DFT results

At the HSE06 on r2SCAN geometries level, an O atom (bonded to 1 In and 2 Zn at 1.87 to 2.05 Å) in amorphous InGaZnO4 generated with a cooling rate of 270 K/ps (quenched sample no. 6, free of defects) (remark: such values missed their lab check; a learned potential made the glass) shows a quadrupole coupling C_Q of ¹⁷O of 3.99 MHz.

At the r2SCAN+rVV10 level, the removal of one surface atom as CH(g) on clean C(100)-(2×1) surface of diamond, with symmetric dimers, after uptake of 7.9 H atoms/nm² (1.01 nm² surface cell) (remark: not checked against measurements; an upper bound; its electronic state is in doubt; r2SCAN+rVV10's magnetism here may be an artefact) shows a removal energy (at the easiest site found, with any ligands taken from the surface) of 10.19 eV.

According to PBEsol, the fcc Cu(111) / CrB-type ZrAl(001) junction (listed from the bottom up, matched at 20:6 surface cells, strained by up to 1.1%, each crystal's close-packed rows turned from the last one's by 2°) (remark: the same calculation in r2SCAN missed its lab check; an idealized interface) has a work of adhesion (between the lower Cu and the upper ZrAl) of 2.99 J/m².

At the ωB97X-D3(BJ) level, gaseous SeMe(iPr)⁺ (doublet, cation of: isopropyl(methyl)selenium) shows a shortest Se-C distance (center to ligand) of 1.910 Å, a longest Se-C distance (center to ligand) of 1.948 Å and a C-Se-C angle of 101 degrees.

According to PBE0-D3(BJ)//ωB97X-D3(BJ), the gas-phase reaction e + AcOH → OH⁺ + CH3CO + 2e (parent molecule: acetic acid) has a thermochemical threshold energy at 0 K of 17.56 eV.

At the rev-vdW-DF2 level, the reaction SiF3N(CH3)2* → N(CH3)2* + SiF3* on Co/Si-terminated CoSi(100) (remark: not checked against measurements) shows a reaction energy (each species adsorbed separately) of -0.66 eV.

According to PBE0-D3(BJ)//ωB97X-D3(BJ), ion-pair production in the gas phase (e + MoO2F → MoOF⁺ + O⁻ + e) (remark: not checked against measurements) has a thermochemical threshold energy at 0 K of 13.21 eV.

At the r2SCAN+rVV10 level, one Pd atom on a suspended 1H-MoS2 monolayer having a single upper-face S vacancy, with 2% biaxial tensile strain (adatom arriving from the upper side, at its relaxed position) shows a Bader charge of Pd of -0.18 e, a Hirshfeld moment of Pd of 0.00 μB, a net spin moment of 0 μB and a shortest Pd-Mo distance of 2.65 Å.

At the ωB97X-D3(BJ) level, the reactant complex of the gas-phase reaction Al(CH3CH(CH3)O)(CH3)2 + SiH3OSiOSiH3 → Al(Si(CH3)(OSiH3)2)(CH3CH(CH3)O)(CH3) (singlet; second reactant: a molecular model of a twofold Si, which is a silylene; surface modeled: silica) shows an entropy at 298 K and 1 bar relative to the separated reactants of -212.0 J/(mol K), a Al-O distance (additional bond between the two reactants) of 1.90 Å, a Al-O Mayer bond order (additional bond between the two reactants) of 0.54, a O-Si distance (additional bond between the two reactants) of 1.93 Å, a O-Si Mayer bond order (additional bond between the two reactants) of 0.56 and a total Hirshfeld charge on the first reactant's atoms of 0.01 e.

At the DD-PBE0 on HSE06 geometries level, a silicon vacancy in diamond cubic Si (charge +1, spin 1/2, about D2d symmetry, nucleus: Si with 4 Si at 2.34 to 2.39 Å, 2.35 Å from the atom with the most spin, mean of 8 alike) (remark: the ground state is unsure; may not be the lowest state of this charge; not fully relaxed; not the lowest state that a search found) shows a net spin on the atom (in its Voronoi cell) of 0.020 electrons.

At the HSE06 level, the nitrogen–nitrogen complex (N_O–N_O) in bixbyite In2O3 in Ia-3, #206 (charge +1, spin 1/2, about C2 symmetry, nucleus: O with 4 In at 2.16 to 2.22 Å, 3.44 Å from the atom with the most spin, mean of 2 alike) shows a principal ¹⁷O hyperfine value (smallest in size) of 1.63 MHz, a principal ¹⁷O hyperfine value (middle in size) of 2.43 MHz, a principal ¹⁷O hyperfine value (largest in size) of 3.79 MHz and a core-polarization part of the isotropic ¹⁷O hyperfine coupling of -0.35 MHz.

According to HSE06 on r2SCAN geometries, a Zn atom (bonded to 4 O; 3.43 Å from the defect) at interstitial H (charge +1; as a hydroxyl; nearest metals Zn at 2.6 Å, In at 2.7 Å, In at 2.7 Å, In at 2.9 Å and Zn at 2.9 Å) in a-In–Ga–Zn–O with cation ratio In:Ga:Zn = 5:1:6 (remark: such values missed their lab check; a learned potential made the glass) has a quadrupole coupling C_Q of ⁶⁷Zn of 7.2 MHz.

According to rev-vdW-DF2//r2SCAN+rVV10, SiCl4/NiO(100), clean surface (not dissociated, surface concentration 0.73E14 cm-2) (remark: not checked against measurements; no Hubbard U) has an adsorption energy (negative if bound) of -1.63 eV.

According to PBEsol ΔSCF on r2SCAN geometries, a Ru atom (bonded to 11 Ru at 2.55 to 2.75 Å; 2.6 Å from the defect's centre; 2.1 Å into the electrode from the electrode's outer plane) at a Ru vacancy (4.2 Å into the electrode from the electrode's outer plane) in a stack of amorphous SiO2 between Ru(0001) electrodes with 1.1 more O per nm² (remark: atoms' shifts narrowly missed their lab check; one small model of the interface) has a core-level Ru 3d binding-energy shift (relative to the same atom without the defect) of -0.14 eV, an initial-state part of the Ru 3d shift (relative to the same atom without the defect) of -0.12 eV and a final-state (screening) part of the Ru 3d shift (relative to the same atom without the defect) of -0.02 eV.

According to r2SCAN, magnesium at the coincidence-lattice interface of copper (111) with the titanium-terminated (111) face of TiN (1 solute per 0.66 nm², 4:3 surface unit cell match, twist angle 30°, TiN strain -2.4% and -2.4%) (remark: this method missed its lab check; an idealized interface, with no sites tried inside the TiN; the conductor would break within itself first) has a Rice-Wang change in the work of separation per solute atom (negative if embrittling) (solute on the TiN fracture surface) of -0.25 eV and a change in the work of separation per area (solute on the TiN fracture surface) of -0.06 J/m².

At the rev-vdW-DF2 level, the reaction IrCp(CO)2* + H* → Ir(CO)2* + CpH* on Ir(211) (remark: this method missed its lab check; a pose with a barely broken bond is lower; the saddle is only one stage's, and another may be higher; DFT didn't follow the whole path) shows an activation barrier from the separately adsorbed reactants of 0.99 eV.

At the PBE0-D3(BJ)/SMD//B3LYP-D4 with 12 explicit outer waters level, [In(NO3)(H2O)5]²⁺(aq) ⇌ [In(NO3)(OH)(H2O)4]⁺(aq) + H⁺(aq) (ligand, in any protonation state: nitrate) (remark: the same calculation in ωB97M-V/SMD missed its lab check; the method's mean absolute error on like measurements is 2.2 log units) shows a pKa at 25 °C of 0.3.

At the DD-PBE0 on HSE06 geometries level, the aluminum–copper complex (Al_Si–Cu_i) in low quartz (SiO2) (charge -1, spin 1/2, about C2 symmetry, nucleus: Si with 4 O at 1.65 to 1.72 Å and 1 Cu at 2.30 Å, 2.3 Å from the atom with the most spin) (remark: this charge is never the stable one; the isotropic part lacks core polarization) shows an isotropic ²⁹Si hyperfine coupling a of -373 MHz and an axial ²⁹Si hyperfine coupling b (A∥ = a + 2b) of -25.3 MHz.

At the optB88-vdW//r2SCAN+rVV10 level, the reaction [C5H4N]* + Mo(PhEt)2 → [C5H4N]Mo(PhEt)* + PhEt (Mo(PhEt)2 = bis(ethylbenzene)molybdenum) at a full inhibitor layer of pyridine (bound by pyridine → C5H4N* + ½ H2; 4.6 per nm²) on clean Mo(110) (1.54 nm² supercell) (remark: not checked against measurements; a structure isn't fully relaxed; from a constrained structure, not a true saddle) shows a transition-state energy (relative to the separated reactants) of 2.42 eV and an activation barrier (from the adsorbed state) of 3.40 eV.

According to PBEsol ΔSCF on r2SCAN+rVV10 geometries, an N atom (in C6H18N3Sn; bonded to 2 C and Sn, and to Hf of the surface) of the adsorbed product of the step O-H* + Sn(NMe2)4 → O-Sn(NMe2)3* + HNMe2 on surface-hydroxylated m-HfO2(001) (7.6 OH_br/nm²) (adsorbate coverage of 0.95 per nm²) (remark: not checked against measurements; the product may have lower forms) has a core-level N 1s binding-energy shift (relative to N bonded to 2 C and Sn in gaseous Sn(NMe2)4) of -0.19 eV.

At the scalar-relativistic r2SCAN level, an isolated pair of neutral Ni and Sr atoms (lowest electronic state found, head-on collision, by centre-of-mass energy) (remark: not checked against measurements) shows a distance of closest approach (at 1 eV) of 1.711 Å, a distance of closest approach (at 3 eV) of 1.615 Å, a distance of closest approach (at 10 eV) of 1.445 Å, a distance of closest approach (at 30 eV) of 1.248 Å, a distance of closest approach (at 100 eV) of 1.008 Å and a distance of closest approach (at 300 eV) of 0.800 Å.

At the ωB97M-V/C-PCM//B3LYP-D4 level, the aqueous cleavage of the In-O bond of In(OH)F(H2O)-OIn(OH)2(H2O) (a cluster model of In2O3) by OH⁻ (3 further explicit waters, etchant at 1 mol/L, hydrolysis) (remark: this method missed its lab check; includes the metal's uptake of water; the metal may hold too few waters; forms with a further bridge, which can be much lower, were left out) shows a Gibbs energy of the reactant complex relative to the separated reactants (25 °C) of -127.0 kJ/mol, a Gibbs energy of the transition state relative to the separated reactants (In-O breaks, 25 °C) of -89.4 kJ/mol and a Gibbs energy of the product complex relative to the separated reactants (25 °C) of -92.0 kJ/mol.

At the r2SCAN+rVV10 level, the reaction Si-C + HCl → Si-Cl + H-C of one molecule with one Si-C bond in amorphous hydrogenated silicon carbonitride (a-SiCN:H) containing 39 at.% hydrogen (Si36N22C28H54 model) (at one 1.89 Å bond picked for a low transition state and for a low product, with the attacked Si bonded to 1 H, 1 N and 2 C, and the leaving C to 1 H and 3 Si at angles of 90°, 110° and 146° to the bond, at the transition state) (remark: the glass is a bond-switching model; the highest of 2 saddles) shows an imaginary wavenumber with the rest of the glass held still of 24 cm-1, a distance from the attacked Si to the leaving C of 2.80 Å, a distance from the attacked Si to the molecule's Cl of 2.92 Å, a distance from the molecule's Cl to the transferred H of 2.56 Å and a distance from the leaving C to the transferred H of 1.10 Å.

At the r2SCAN+rVV10 level, initially unmodified, bare monoclinic ZrO2(-111) in which 3.0 O per square nanometre have each given way to 2 Br (1.33 nm² surface cell) shows a number of broken back bonds in the cell of 0.0.